{"formula": "SrAg2Si2", "sg": "I4/mmm, no. 139", "xc": "RPBE", "remark": "not checked against measurements", "ballistic conductance per area (across the (001) plane) [×10¹⁵ S/m²]": 0.541, "ballistic conductance per area (across the (100) plane) [×10¹⁵ S/m²]": 0.436, "ballistic conductance per area (across the (110) plane) [×10¹⁵ S/m²]": 0.435, "ballistic conductance per area (across the (101) plane) [×10¹⁵ S/m²]": 0.454, "ballistic conductance per area (across the (111) plane) [×10¹⁵ S/m²]": 0.440, "ballistic conductance per area (mean over all planes) [×10¹⁵ S/m²]": 0.473}
{"formula": "HfGe2", "sg": "Cmcm", "case": "r2SCAN structure, axes c < a < b", "xc": "GGA-PBEsol", "ballistic conductance per area (across the (001) plane) [×10¹⁵ S/m²]": 0.416, "ballistic conductance per area (across the (100) plane) [×10¹⁵ S/m²]": 0.392, "ballistic conductance per area (across the (010) plane) [×10¹⁵ S/m²]": 0.215, "ballistic conductance per area (across the (110) plane) [×10¹⁵ S/m²]": 0.385, "ballistic conductance per area (across the (101) plane) [×10¹⁵ S/m²]": 0.390, "ballistic conductance per area (across the (011) plane) [×10¹⁵ S/m²]": 0.408}
{"formula": "C15 LuRh2", "case": "r2SCAN structure", "xc": "r²SCAN", "ballistic conductance per area (across the (001) plane) [×10¹⁵ S/m²]": 0.492, "ballistic conductance per area (across the (110) plane) [×10¹⁵ S/m²]": 0.493, "ballistic conductance per area (across the (111) plane) [×10¹⁵ S/m²]": 0.479}
{"formula": "PdTl2", "sg": "I4/mcm", "case": "r2SCAN structure", "xc": "r2SCAN + spin-orbit coupling", "ballistic conductance per area (across the (001) plane) [×10¹⁵ S/m²]": 0.431, "ballistic conductance per area (across the (100) plane) [×10¹⁵ S/m²]": 0.482, "ballistic conductance per area (across the (110) plane) [×10¹⁵ S/m²]": 0.465, "ballistic conductance per area (across the (101) plane) [×10¹⁵ S/m²]": 0.444, "ballistic conductance per area (across the (111) plane) [×10¹⁵ S/m²]": 0.466}
{"formula": "Li2Sr3", "sg": "P42/mnm", "case": "r2SCAN structure", "xc": "LAK", "remark": "the structure isn't fully relaxed", "ballistic conductance per area (across the (001) plane) [×10¹⁵ S/m²]": 0.224, "ballistic conductance per area (across the (100) plane) [×10¹⁵ S/m²]": 0.217, "ballistic conductance per area (across the (110) plane) [×10¹⁵ S/m²]": 0.204, "ballistic conductance per area (across the (101) plane) [×10¹⁵ S/m²]": 0.232, "ballistic conductance per area (across the (111) plane) [×10¹⁵ S/m²]": 0.224}
{"formula": "BaPdSi3", "sg": "I4mm, no. 107", "case": "r2SCAN structure", "xc": "HSE", "ballistic conductance per area (across the (001) plane) [×10¹⁵ S/m²]": 0.339, "ballistic conductance per area (across the (100) plane) [×10¹⁵ S/m²]": 0.537, "ballistic conductance per area (across the (110) plane) [×10¹⁵ S/m²]": 0.544, "ballistic conductance per area (across the (101) plane) [×10¹⁵ S/m²]": 0.517, "ballistic conductance per area (across the (111) plane) [×10¹⁵ S/m²]": 0.533}
{"formula": "MAX-phase V2GeC", "case": "r2SCAN structure", "xc": "LAK", "ballistic conductance per area (across the (0001) plane) [×10¹⁵ S/m²]": 0.679, "ballistic conductance per area (across the (10-10) plane) [×10¹⁵ S/m²]": 0.615, "ballistic conductance per area (across the (11-20) plane) [×10¹⁵ S/m²]": 0.607, "ballistic conductance per area (across the (10-11) plane) [×10¹⁵ S/m²]": 0.615}
{"formula": "SrPt2Cd4", "sg": "P42/mnm, no. 136", "case": "r2SCAN structure", "xc": "r²SCAN", "ballistic conductance per area (across the (001) plane) [×10¹⁵ S/m²]": 0.533, "ballistic conductance per area (across the (100) plane) [×10¹⁵ S/m²]": 0.428, "ballistic conductance per area (across the (110) plane) [×10¹⁵ S/m²]": 0.455, "ballistic conductance per area (across the (101) plane) [×10¹⁵ S/m²]": 0.551, "ballistic conductance per area (across the (111) plane) [×10¹⁵ S/m²]": 0.547}
{"formula": "TiPtSi", "sg": "Pnma", "case": "r2SCAN structure, axes b < a < c", "xc": "GGA-PBEsol", "ballistic conductance per area (across the (111) plane) [×10¹⁵ S/m²]": 0.0970}
{"formula": "epsilon-Au3In", "case": "r2SCAN structure, axes a < c < b", "xc": "GGA-PBEsol", "ballistic conductance per area (across the (001) plane) [×10¹⁵ S/m²]": 0.713, "ballistic conductance per area (across the (100) plane) [×10¹⁵ S/m²]": 0.833, "ballistic conductance per area (across the (010) plane) [×10¹⁵ S/m²]": 0.802, "ballistic conductance per area (across the (110) plane) [×10¹⁵ S/m²]": 0.843, "ballistic conductance per area (across the (101) plane) [×10¹⁵ S/m²]": 0.801, "ballistic conductance per area (across the (011) plane) [×10¹⁵ S/m²]": 0.764}
{"formula": "Li2Pd", "sg": "P6/mmm, no. 191", "xc": "HSE", "remark": "not checked against measurements; the lattice has imaginary phonons at 295 K in one or more functionals", "ballistic conductance per area (across the (0001) plane) [×10¹⁵ S/m²]": 0.823, "ballistic conductance per area (across the (10-10) plane) [×10¹⁵ S/m²]": 0.435, "ballistic conductance per area (across the (11-20) plane) [×10¹⁵ S/m²]": 0.419, "ballistic conductance per area (across the (10-11) plane) [×10¹⁵ S/m²]": 0.716, "ballistic conductance per area (mean over all planes) [×10¹⁵ S/m²]": 0.594}
{"formula": "Y3Ru", "sg": "Pnma, no. 62", "case": "r2SCAN structure, axes c < a < b", "xc": "LAK", "ballistic conductance per area (across the (001) plane) [×10¹⁵ S/m²]": 0.218, "ballistic conductance per area (across the (100) plane) [×10¹⁵ S/m²]": 0.173, "ballistic conductance per area (across the (010) plane) [×10¹⁵ S/m²]": 0.229, "ballistic conductance per area (across the (110) plane) [×10¹⁵ S/m²]": 0.194, "ballistic conductance per area (across the (101) plane) [×10¹⁵ S/m²]": 0.200, "ballistic conductance per area (across the (011) plane) [×10¹⁵ S/m²]": 0.216}